[r2SCAN] Ca3Si4 in Immm, #71: density = 2.47 g/cc, ΔE vs. competing phases = 26 meV atom⁻¹, cohesive energy Ec = 4.07 eV per atom, DOS(EF) = 0.47 per eV per atom
[r2SCAN] Rh6PbGe4 in P-6m2, #187: density = 10.82 g/cc, ΔE vs. competing phases = 25 meV atom⁻¹, cohesive energy Ec = 5.09 eV per atom, DOS(EF) = 0.49 per eV per atom
[r2SCAN] Y2Zr3C4 in P-3m1, #164: density = 5.70 g/cc, ΔE vs. competing phases = 30 meV atom⁻¹, cohesive energy Ec = 6.97 eV per atom, DOS(EF) = 0.21 per eV per atom
[r2SCAN] BaBr2·2H2O in P4/nmm, #129: density = 3.81 g/cc, cohesive energy Ec = 3.72 eV per atom; vs experiment: BaBr2(H2O)2 (C2/c): density 3.7 g/cm³ (298 K)
[r2SCAN] Na5(N3)Cl4 in C2/m: density = 2.08 g/cc, ΔE vs. competing phases = 42 meV atom⁻¹, cohesive energy Ec = 3.48 eV per atom
[r²SCAN+rVV10] half-Heusler TiPtSn in F-43m: density = 10.23 g/cc, cohesive energy Ec = 5.77 eV per atom
[r2SCAN] ThAuSi in P-6m2: density = 11.36 g/cc, ΔE vs. competing phases = -27 meV atom⁻¹, cohesive energy Ec = 5.53 eV per atom, DOS(EF) = 0.76 per eV per atom
[r2SCAN] Cu2SnF6 in C2/m, #12: density = 4.98 g/cc, ΔE vs. competing phases = 122 meV atom⁻¹, cohesive energy Ec = 3.80 eV per atom
[r2SCAN] ZrCu4Al8 in I4/mmm, #139: density = 4.96 g/cc, ΔE vs. competing phases = 34 meV atom⁻¹, cohesive energy Ec = 4.14 eV per atom, DOS(EF) = 0.27 per eV per atom
[PBEsol] LuPt2Si2 in C2/m: density = 12.32 g/cc, DOS(EF) = 0.29 per eV per atom
[r²SCAN+rVV10] Ga2SnS5 in Imm2, #44: density = 3.77 g/cc, ΔE vs. competing phases = 49 meV atom⁻¹, cohesive energy Ec = 3.77 eV per atom
[r2SCAN] LaThN2 in P4/mmm, #123: density = 9.30 g/cc, cohesive energy Ec = 6.50 eV per atom, DOS(EF) = 0.285 per eV per atom
[r²SCAN+rVV10] Li2ZrCl6 in R-3, #148: density = 2.63 g/cc, ΔE vs. competing phases = -23 meV atom⁻¹, cohesive energy Ec = 4.07 eV per atom; vs experiment: Li2ZrCl6 (phase not stated): density 2.5 g/cm³ (298 K)
[r2SCAN] Cu3I2Br in Imm2, #44: density = 5.64 g/cc, ΔE vs. competing phases = 36 meV atom⁻¹, cohesive energy Ec = 2.82 eV per atom
[r²SCAN+rVV10] Li2TlCl3 in Immm: density = 4.10 g/cc, ΔE vs. competing phases = 21 meV atom⁻¹, cohesive energy Ec = 3.39 eV per atom
[r2SCAN] AgAlS2 in P3m1: density = 4.50 g/cc, ΔE vs. competing phases = 74 meV atom⁻¹, cohesive energy Ec = 3.93 eV per atom; vs experiment: AgAlS2 (chalcopyrite, I-42d): density 3.94 g/cm³
[r2SCAN] Sc2Hf9N12 in R-3m, #166: density = 11.43 g/cc, ΔE vs. competing phases = 103 meV atom⁻¹, cohesive energy Ec = 7.21 eV per atom, DOS(EF) = 0.15 per eV per atom
[r2SCAN] PdPtSb2 in P-3m1, #164: density = 10.87 g/cc, ΔE vs. competing phases = 35 meV atom⁻¹, cohesive energy Ec = 4.15 eV per atom, DOS(EF) = 0.48 per eV per atom
[r2SCAN] Y3BiO4Br4 in P4mm, #99: density = 5.59 g/cc, cohesive energy Ec = 5.33 eV per atom
[r2SCAN] RhSn in Pnma, #62: density = 9.82 g/cc, cohesive energy Ec = 4.84 eV per atom, DOS(EF) = 0.391 per eV per atom
[r²SCAN+rVV10] Li5NpO6 in C2/m: density = 5.45 g/cc, ΔE vs. competing phases = -16 meV atom⁻¹, cohesive energy Ec = 4.99 eV per atom
[r²SCAN+rVV10] Cs2ZrB6O12 in R-3, #148: density = 3.64 g/cc, ΔE vs. competing phases = 12 meV atom⁻¹, cohesive energy Ec = 6.57 eV per atom
[r2SCAN] Ba5Nb2O10 in Cmc2_1, #36: density = 5.88 g/cc, cohesive energy Ec = 6.12 eV per atom
[r²SCAN+rVV10] EuZn2Sb2 in P-3m1, #164: density = 6.75 g/cc, ΔE vs. competing phases = -14 meV atom⁻¹, cohesive energy Ec = 2.86 eV per atom, DOS(EF) = 0.12 per eV per atom